perovskite cell of 8 SrTiO3 units with co-substitution of 6 Sr by Ca and 6 Ti by Zr, a single unstressed quasi-random cell by PBEsol (remark: not checked against measurements; the perovskite cell's tilts and polarity may come from its cation order) -> energy relative to 0.25 perovskite SrTiO3 + 0.75 perovskite CaZrO3 97.6 meV per formula unit